Simulation summary

Calculations on a gallium atom occupying a copper lattice site (Ga_Cu) in Sn3Cu2AuPd6 (space group Pmmm) (25% Ga substitution) with r2SCAN yield a unit-cell parameter a of 3.627 Å, a length of lattice vector b of 4.168 Å, a c of 12.77 Å, a mean dopant-site bond length (CN = 12) of 2.825 Å and a ΔV_atom/V_atom of 1.498 %.
With rev-vdW-DF2, we obtain for NpOI (space group P4/nmm) a magnetic moment per atom of 1.33 μ_B/atom.
Calculations on the (100) Zn2Ni5As surface (space group I4/mmm) (7.2-Å-thick slab) with LDA (remark: doubtful: it includes the strain energy of another functional's geometry) yield a γ_surf of 2.07 J/m².
With PBEsol, we obtain for the (100) CaBaSb surface (space group P4/nmm) (9.9-Å-thick slab) a γ_surf of 0.49 J/m².
Calculations on FeCaO2Cl (space group C2/m) with PBEsol yield a magnetic moment per atom of 0.78 μ_B/atom.
With PBEsol+SOC, we obtain for ZnFeSc2C (space group C2/m) a computed E_g of 0.00 eV.
With PET-OMat-S (machine-learned potential), we obtain for SrCaIrAuIn4 (space group P1) a G_Hill of 22.42 GPa, an aggregate Young's modulus Y (VRH) of 59.34 GPa, a largest normal-mode wavenumber at the simulation cell's Brillouin-zone center of 164.2 1/cm, a mixing energy relative to Sr2IrAuIn4 and Ca2IrAuIn4 in the Amm2 structure of 3.569 meV atom⁻¹, a Hill-averaged Poisson ratio of 0.323 and a longitudinal sound velocity v_l (polycrystalline) of 3.230 km/s.
With SOGGA, we obtain for a cadmium atom occupying an indium lattice site (Cd_In) in InZn2PN4 (space group Pmn2_1) (site fraction 1/4) (remark: doubtful: it includes the strain energy of another functional's geometry) a ΔE_sub of 1.86 eV.
With PET-OMAD-S+D3(BJ) (machine-learned potential), we obtain for ordered Bi2Te2Se0.5S0.5 (space group P2/m) a G_Hill of 22.71 GPa, an aggregate Young's modulus Y (VRH) of 58.20 GPa, a largest normal-mode wavenumber at the simulation cell's Brillouin-zone center of 192.0 1/cm, a mixing energy relative to Bi2Te2Se and Bi2Te2S in the R-3m structure of 1.796 meV atom⁻¹ and a Hill-averaged Poisson ratio of 0.281.
With MACE-MPA-0 (machine-learned potential), we obtain for a neutral chlorine vacancy defect (Vac_Cl) in RhAg2Cl6 (space group R-3) (36-atom supercell, referenced to the pure elements) (remark: doubtful: it includes the strain energy of another functional's geometry) a defect formation enthalpy ΔH_f of 1.32 eV.
With r2SCAN, we obtain for a neutral zinc vacancy defect (Vac_Zn) in ZnCsAs (space group P-6m2) (periodic cell with 36 atoms) a mean outward displacement of first-shell atoms from the defect site of 0.106 Å and a greatest distance moved by any host atom of 0.161 Å.
With HSE06, we obtain for ordered Pb2CdTe0.5Se2.5 (space group C2) a computed E_g of 0.72 eV.